Computed values

| crystal | case | theory | remark | effective coordination number averaged over Zr sites | average length of the bonds formed by zirconium [angstrom] | average Bader charge of Zr [e] | bond-vector change averaged over bonds far from the dopants [angstrom] |
|---|---|---|---|---|---|---|---|
| substrate-free ultrathin film of anatase-type TiO₂ (parent space group I41/amd, (101) orientation, 6 cation layers) | bare 2×1 supercell of 39 Å² with 1 Zr substituting for Ti, dopants at mid-film | r2SCAN+rVV10 | not checked against measurements | 5.9 | 2.050 | 2.67 | 0.01 |